Na6Ag4Mg5Si5O20 [Pc] by r²SCAN+rVV10 -> density 3.79 g/cm^3